Computed values

ordered YSc₀.₅In₀.₅N₂ (Cmmm) / SevenNet-l3i5 (machine-learned potential) / bulk modulus: 164 GPa
RbPN2 (Fd-3m) / MACE-MPA-0 (machine-learned potential) / bulk modulus: 160 GPa
AuCa₄Cu₃Ga₂ (Cm) / DFT (PBEsol) / bulk modulus: 60 GPa
BaO₄Ra₃ (Cmmm) / HISS+SOC / bulk modulus: 75 GPa
Ru2GeGa (P4/mmm) / HSE06 hybrid DFT / bulk modulus: 238 GPa
PPdTi (P6̄2m) / PET-OMat-S (machine-learned potential) / bulk modulus: 158 GPa
ordered Mg₀.₅Cd₀.₅S₀.₇₅Se₀.₂₅ (P3m1) / PET-OMat-S (machine-learned potential) / bulk modulus: 51 GPa
Al₃Co₂Pd (P4/mmm) / DFT (PBEsol) / bulk modulus: 185 GPa
AlCHfNb (P6₃mc) / DFT (PBEsol) / bulk modulus: 166 GPa
CuHf₂P₃ (P4̄m2) / PET-OMat-S (machine-learned potential) / bulk modulus: 122 GPa
Pt3Tl (Pm-3m) / PET-OMAD-S (machine-learned potential) / bulk modulus: 206 GPa
MgTiPd2 (Fm-3m) / SevenNet-0 (machine-learned potential) / bulk modulus: 120 GPa
GePdZr (P6₃mc) / DFT (PBEsol) / bulk modulus: 150 GPa
AlNbO4 (I41md) / DFT (PBEsol) / bulk modulus: 220 GPa
MgWCl6 (R-3) / r2SCAN meta-GGA / bulk modulus: 32 GPa
H₆IrMgNa (F4̄3m) / DFT (PBEsol) / bulk modulus: 57 GPa
AgKMgSSe (P1̄) / DFT (PBEsol) / bulk modulus: 19 GPa
CoPdV₆ (Pm3̄) / SevenNet-0 (machine-learned potential) / bulk modulus: 194 GPa
AgBi₂CuO₄ (C2/m) / SevenNet-l3i5 (machine-learned potential) / bulk modulus: 55 GPa
Pt3Se4Te2 (P-3m1) / rVV10 / bulk modulus: 52 GPa
ClCuK₂ (Cmcm) / PET-MAD-S 1.6 (machine-learned potential) / bulk modulus: 15 GPa
Ga3BP4 (R3m) / PET-OMat-S (machine-learned potential) / bulk modulus: 87 GPa
Ba₂NiO₄Sr (C2/c) / DFT (PBEsol) / bulk modulus: 83 GPa
Ba₅S₆Sn (C2/m) / PET-MAD-S 1.6 (machine-learned potential) / bulk modulus: 45 GPa
RuTa₂W₂ (C2/m) / DFT (PBEsol) / bulk modulus: 274 GPa
ordered CuIn₀.₅Ga₀.₅Se₂ (I4̄) / DFT (PBEsol) / bulk modulus: 66 GPa
AsZr₃ (Pm3̄n) / HISS / bulk modulus: 113 GPa
Li2CuBi (Cmcm) / DFT (PBEsol) / bulk modulus: 33 GPa
CRhV₂ (R3m) / PET-OMAD-S (machine-learned potential) / bulk modulus: 245 GPa
Ag₂Cu₃Ta (P4mm) / MACE-MPA-0 (machine-learned potential) / bulk modulus: 114 GPa
B₆Nb₂Sc (P6/mmm) / DFT (PBEsol) / bulk modulus: 271 GPa
ordered Al₁.₅Ga₀.₅SSe₂ (Cm) / MACE-MPA-0 (machine-learned potential) / bulk modulus: 26 GPa